First-principles data

With DD-PBE0 on HSE06 geometries, we obtain for Os on C's site in C (Fd-3m) (charge +1, spin 1/2, about D2d symmetry, nucleus: C with 3 C at 1.51 to 1.52 Å and 1 Os at 1.83 Å, 1.83 Å from the atom with the most spin, mean of 4 alike) an isotropic ¹³C hyperfine coupling a of -13.7 MHz, an axial ¹³C hyperfine coupling b (A∥ = a + 2b) of 1.31 MHz and a net spin on the atom (in its Voronoi cell) of 0.014 electrons.

With HSE06, we obtain for a Nb atom occupying a Si lattice site in 4H-SiC (4H polytype, charge -1, spin 1, on the quasi-cubic site of Si, about C3v symmetry, nucleus: C with 3 Si at 1.85 Å and 1 Nb at 2.23 Å, 2.23 Å from the atom with the most spin) an isotropic ¹³C hyperfine coupling a of -12.9 MHz, an axial ¹³C hyperfine coupling b (A∥ = a + 2b) of -0.09 MHz, a net spin on the atom (in its Voronoi cell) of 0.046 electrons, a net s spin on the atom (in its PAW sphere) of -0.004 electrons and a net p spin on the atom (in its PAW sphere) of -0.011 electrons.

Calculations on a complex of a C atom occupying an O lattice site and a C atom occupying an O lattice site in ordered Hf0.5Zr0.5O2 (Pc, monoclinic) (polar orthorhombic phase, Hf and Zr in alternate (001) planes, charge -1, spin 1/2, on the O site with 2 Hf and 2 Zr at a mean 2.19 Å and the O site with 2 Hf and 2 Zr at a mean 2.19 Å, about C1 symmetry, nucleus: C with 1 C at 1.46 Å, 2 Zr at 2.16 to 2.17 Å and 2 Hf at 2.33 to 2.48 Å, part of the defect, 1.46 Å from the atom with the most spin) with r2SCAN on HSE06 geometries (remark: this charge is never the stable one; in a test radical the isotropic part was over 25% off the all-electron value) yield an isotropic ¹³C hyperfine coupling a of 9.98 MHz and an axial ¹³C hyperfine coupling b (A∥ = a + 2b) of 16.7 MHz.

Calculations on a complex of a Ga atom occupying an Al lattice site and a C atom occupying an Al lattice site in α-Al2O3 (charge +2, spin 1/2, about C1 symmetry, nucleus: C with 3 O at 1.28 to 1.30 Å, part of the defect, 2.87 Å from the atom with the most spin) with r2SCAN on HSE06 geometries (remark: in a test radical the isotropic part was over 25% off the all-electron value) yield an isotropic ¹³C hyperfine coupling a of -0.01 MHz and an axial ¹³C hyperfine coupling b (A∥ = a + 2b) of 0.70 MHz.

With DD-PBE0 on HSE06 geometries, we obtain for a complex of a Ca atom occupying a Hf lattice site and a C atom occupying an O lattice site in monoclinic HfO2 (charge 0, spin 1, on the O site with 3 Hf at a mean 2.08 Å, about C1 symmetry, nucleus: C with 1 O at 1.33 Å, 3 Hf at 2.34 to 2.75 Å and 1 Ca at 2.42 Å, part of the defect and with the most spin) an isotropic ¹³C hyperfine coupling a of 58.9 MHz, an axial ¹³C hyperfine coupling b (A∥ = a + 2b) of -31.7 MHz and a net spin on the atom (in its Voronoi cell) of 1.243 electrons.

Calculations on a complex of a C atom occupying a B lattice site and a C atom occupying a B lattice site in c-BN (charge -1, spin 1/2, about C1 symmetry, nucleus: C with 2 N at 1.43 to 1.44 Å and 1 C at 1.45 Å, part of the defect and with the most spin) with PBEsol on HSE06 geometries (remark: this charge is never the stable one) yield an isotropic ¹³C hyperfine coupling a of 503 MHz, an axial ¹³C hyperfine coupling b (A∥ = a + 2b) of 46.7 MHz and a net spin on the atom (in its Voronoi cell) of 0.442 electrons.

Calculations on a complex of a Si atom occupying an Al lattice site and a C atom occupying a N lattice site in 2H-AlN (charge +1, spin 1/2, about Cs symmetry, nucleus: C with 1 Si at 1.82 Å and 3 Al at 1.99 to 2.11 Å, part of the defect and with the most spin) with PBEsol on HSE06 geometries yield an isotropic ¹³C hyperfine coupling a of 27.2 MHz, an axial ¹³C hyperfine coupling b (A∥ = a + 2b) of 45.6 MHz and a net spin on the atom (in its Voronoi cell) of 0.509 electrons.